Calculated properties

When bcc Ba (r2SCAN-relaxed structure) is calculated with HSE06 + Boltzmann transport with a constant mean free path (remark: not checked against measurements; the structure isn't fully relaxed), the transverse Lorentz-force magnetoresistance Δρ/ρ (mean over three axes, B × MFP = 100 T nm) is 0.46 %, the transverse Lorentz-force magnetoresistance Δρ/ρ (mean over three axes, B × MFP = 1000 T nm) is 32 %, the longitudinal orbital magnetoresistance Δρ/ρ at Bℓ = 100 T nm, averaged over three axes is 0.34 % and the longitudinal orbital magnetoresistance Δρ/ρ at Bℓ = 1000 T nm, averaged over three axes is 20 %. When gaseous ZnEt(SMe)⁻ (doublet, anion of: ethyl(methanethiolato)zinc) is calculated with ωB97X-D3(BJ), the ZPE is 2.777 eV. When interstitial Co in monoclinic HfO2 [P21/c] (charge 0, spin 1/2, about C1 symmetry, nucleus: O with 1 Co at 2.16 Å and 4 Hf at 2.18 to 2.29 Å, 2.16 Å from the atom with the most spin) is calculated with HSE06, the ¹⁷O A_iso is -35.9 MHz, the A_dip(¹⁷O) (A∥ = A_iso + 2A_dip) is -6.51 MHz, the ¹⁷O quadrupolar coupling constant C_Q is -1.30 MHz, the η_Q is 0.55, the site spin magnetisation (Voronoi-cell integration) is 0.027 electrons and the PAW-sphere s spin population of the atom is 0.004 electrons. When wurtzite Zn0.67Mg0.33O with S on 2.08% of the anion sites (stress-free, one quasi-random Zn32Mg16O47S cell) is calculated with r2SCAN+rVV10 (remark: not checked against measurements), the thickness-extensional coupling factor squared, k_t² is 13.0 %. We ran r2SCAN with HSE06 band edges + a hydrogenic model with r2SCAN's band mass on Ta on Ti's site in anatase TiO2 [I41/amd] (in the growth that favours it most, with chemical potentials relative to the elements of -1.01 eV for Ta and -2.02 eV for Ti) (remark: not checked against measurements) and found that its formation energy E_f of the defect with charge 0 for a Fermi level at the top of the valence band is -0.16 eV. We ran B2GP-PLYP-D3(BJ)//ωB97X-D3(BJ) on gaseous Ir(OMe) (name: methoxoiridium) (remark: not checked against measurements) and found that its adiabatic ionization energy (AIE) is 8.25 eV. We ran PBEsol on Mo self-diffusion in bulk bcc Mo (remark: the same calculation in r2SCAN missed its lab check) and found that its energy of formation of a Mo vacancy is 2.98 eV and its self-interstitial formation energy E_f^SIA of Mo is 7.82 eV. When a Zn atom (bonded to 4 O; 2.71 Å from the defect) at interstitial H (charge -1; as a hydroxyl; nearest metals Zn at 2.4 Å, Zn at 2.4 Å, In at 2.6 Å, Zn at 2.7 Å and Zn at 2.7 Å) in amorphous In-Ga-Zn oxide (In:Ga:Zn = 1:3:6) is calculated with r2SCAN (remark: such values missed their lab check; a learned potential made the glass; metals trap two of the electrons, and in HSE06 such forms are almost never as stable as charge +1), the electric quadrupole interaction constant C_Q(⁶⁷Zn) is -11.9 MHz and the asymmetry parameter η of the electric field gradient tensor is 0.48. When the elementary step CH3CCH2N(CH3)CH3* → CH3CCHN(CH3)CH3* + H* at the Al/Ni-terminated (110) surface of NiAl is calculated with RPBE//rev-vdW-DF2 (remark: not checked against measurements), the ΔE_rxn (species adsorbed separately) is -0.02 eV. We ran r2SCAN+rVV10 on Al0.75Sc0.25N (wurtzite), Lu content 2.08% of cation sites (zero stress, one Al35Sc12LuN48 special quasirandom structure (SQS)) (remark: this method missed its lab check) and found that its ε_∞ perpendicular to c is 4.85 and its electronic contribution-only relative permittivity ε_∞,33, 3 ∥ c is 5.05. We ran r2SCAN ΔSCF on r2SCAN+rVV10 geometries on a surface Ru atom (bonded to 6 Al and 4 Ru, and to 2 C of the adsorbate; 0.2 Å above the adsorbate-free surface's top heavy atom; one of 2 alike) beside intact adsorbed aniline on clean (110) surface of RuAl (coverage 1.00 × 10¹⁴ cm⁻²) (remark: its lab check passed, but had no case like this) and found that its Ru 3d5/2 CLS relative to the substrate component is 0.21 eV, its Ru 3d5/2 initial-state shift vs. the substrate line is 0.21 eV and its final-state relaxation term in BE(Ru 3d5/2) − BE(substrate Ru 3d5/2) is 0.00 eV. We ran optB88-vdW//rev-vdW-DF2 on Co(iPr-amd) adsorbed on Co/Si-terminated CoSi2(110) (iPr-amd: N,N'-diisopropylacetamidinate) (remark: the same calculation in rev-vdW-DF2 missed its lab check) and found that its E_f (vs. Co(s), CH4(g), NH3(g), H2(g)) is 4.21 eV. We ran LC-ωPBE-D3(BJ)/SMD//B3LYP-D4 on the aqueous cleavage of the P-O bond of [P(O)(OH)2-OP(O)2(OH)]⁻ by water (direct pathway with no adduct intermediate, in pure water, 3 extra water molecules treated explicitly) (remark: this method missed its lab check) and found that its Gibbs free energy barrier at 25 °C (largest rise from the reactants or any preceding minimum) is 128.5 kJ/mol and its decadic logarithm of the Eyring–Polanyi rate per bond in s⁻¹ at 25 °C in neat water is -9.7. When a C atom (bonded to 2 C and O, and to N of the surface) of intact adsorbed acetylacetone (enol) on clean (10-10) surface of AlN (coverage 1.08 × 10¹⁴ cm⁻²) is calculated with r2SCAN ΔSCF on r2SCAN+rVV10 geometries (remark: its lab check passed, but had no case like this; at best metastable, as a reacted form is lower), the carbon 1s ionisation energy referred to the adsorbate-free surface's vacuum level after calibration against a single measured line is 292.86 eV. When pseudomorphic Mo/Rh(110) is calculated with rev-vdW-DF2 (remark: the same calculation in r2SCAN+rVV10 missed its lab check on wetting), the film growth energy per atom for ML 1 with unstrained bulk metal as the reference (negative sign = wetting) is 0.07 eV, the differential formation energy per atom of monolayer 2 (reference: unstrained bulk metal) is 0.28 eV, the differential formation energy per atom of monolayer 3 (reference: unstrained bulk metal) is 0.30 eV, the Δγ for the first monolayer, bulk-metal reference is 0.10 J/m2, the mean adatom binding energy in the first ML, gas-phase atom reference (positive = bound) is 6.69 eV and the energy per atom for the first ML to go subsurface, under the outermost substrate layer is -0.70 eV. We ran r2SCAN+rVV10 on rutile-type TiO2 with 1 substitutional Ga on the Ti sublattice and 1 interstitial H per 8-formula-unit cell (most stable configuration found, fully relaxed cell, P1 symmetry) (remark: not checked against measurements) and found that its O-projected weight of the valence band edge is 0.97, its Ti character of the CBM is 0.93 and its O character of the CBM is 0.06. When an isolated neutral Ne–Tl atom pair (lowest-energy state found, with respect to the isolated atoms) is calculated with scalar-relativistic Hartree-Fock (remark: not checked against measurements; lacks spin-orbit coupling, which matters here), the two-body interaction energy at 2.6 Å separation is 0.287 eV, the two-body interaction energy at 2.8 Å separation is 0.152 eV and the two-body interaction energy at 3 Å separation is 0.081 eV. We ran ωB97X-D3(BJ) on gaseous IrH2Cl (name: chlorodihydridoiridium) and found that its Hirshfeld charge on Ir is 0.19 e, its Hirshfeld charge per H atom is -0.01 e and its Hirshfeld charge on Cl is -0.17 e. We ran RPBE//rev-vdW-DF2 on the (101) surface of ZrAl3 [I4/mmm] (outer planes as cut: Al/Zr/Al/Zr at depths of 0.0/0.5/1.0/1.4 Å, axes: 4.0 × 4.0 × 17.3 Å) (remark: not checked against measurements) and found that its specific surface energy (at mid-range chemical potentials) is 1.73 J/m2. We ran HSE06 ΔSCF on r2SCAN+rVV10 geometries on a surface Al atom (bonded to 4 O, and to Si of the adsorbate; 1.6 Å below the adsorbate-free surface's top heavy atom) beside reacted SiCl2 (turned into Cl2HOSi (with OH from the slab, on Al)) on amorphous Al2O3 with 7.2 OH per nm² (coverage 0.90 per nm²) (remark: its lab check passed, but had no case like this; one small patch, and a learned potential made the glass; the surface is metastable, as it has a lower form; its calibration, in a metal, may not carry over; other products may be lower) and found that its aluminum 2p3/2 ionisation energy referred to the adsorbate-free surface's vacuum level after calibration against a single measured line is 78.94 eV. When bulk SnO2 (P42/mnm) in which Br substitutes for 2.08 mol% of the O (dopant density 1.1×10²¹ cm⁻³) (periodic array of neutral dopants, at the undoped r2SCAN lattice, site symmetry m, no spin-orbit coupling) is calculated with LAK on r2SCAN geometries (remark: not checked against measurements; another form is close in energy, and other methods may prefer it), the Fermi level relative to the conduction band minimum of the undoped host at the same electron concentration with a jellium background is 1.253 eV. We ran r2SCAN on an O atom (bonded to 2 Ga and 1 Zn at 1.83 to 2.03 Å) (the higher in coupling of 2 such) in amorphous In-Ga-Zn oxide (In:Ga:Zn = 1:3:2) (defect-free, quenched sample 1) (remark: such values missed their lab check; a learned potential made the glass) and found that its C_Q(¹⁷O) is 5.30 MHz and its asymmetry parameter η of the electric field gradient tensor is 0.68. When Al0.75Sc0.25N (wurtzite), La content 4.17% of cation sites (zero pressure, single Al34Sc12La2N48 SQS realization, uniform (no nucleation or domain walls) switching through the layered hexagonal structure) is calculated with LDA (remark: the same calculation in r2SCAN+rVV10 missed its lab check; real films switch at far lower fields), the intrinsic coercive field for forward switching, from the steepest slope of the energy path is 16.4 MV/cm and the intrinsic coercive field from max. dE/dP along the path, backward switching is 15.7 MV/cm. When rock-salt AlN co-doped with 4.17 at.% Zn and 4.17 at.% Ti (cation basis) (zero stress, one Al44Zn2Ti2N48 special quasirandom structure (SQS)) is calculated with LDA (remark: the same calculation in r2SCAN+rVV10 missed its lab check), the energy referenced to the wurtzite polymorph is 196.0 meV per formula unit.